Computed values

Q: What does r2SCAN+rVV10 give for SmYGeI2 (P3m1)?
A: The volume per atom is 33 Å^3/atom.

Q: What does r2SCAN give for BGa3Hf5 (P6_3/mcm)?
A: The volume per atom is 18 Å^3/atom.

Q: What does r2SCAN give for Ti4Nb2In3 (C2/m)?
A: The volume per atom is 19 Å^3/atom.

Q: What does r2SCAN+rVV10 give for BiCl4Na (C2/c)?
A: The volume per atom is 30 Å^3/atom.

Q: What does r2SCAN give for C2LiN4Y (Pbcn)?
A: The volume per atom is 13 Å^3/atom.

Task: estimate the r2SCAN result for Mg2Y3Zr2 (Cmmm).
Answer: volume per atom 28 Å^3/atom

Q: What does r2SCAN give for Ag4ZnGa2 (Immm)?
A: The volume per atom is 17 Å^3/atom.

Q: What does r2SCAN give for Bi2Pd9Ti (P4/mmm)?
A: The volume per atom is 16 Å^3/atom.